First-principles data

Crystal & Symmetry & Theory & Formation energy [eV atom⁻¹] \\
\hline
rhombohedral InGa$_3$N$_4$ & R3m, no. 160 & r2SCAN meta-GGA & -0.44 \\
Ga2BAs3 & P3m1 & PET-OMAD-S (machine-learned potential) & -0.04 \\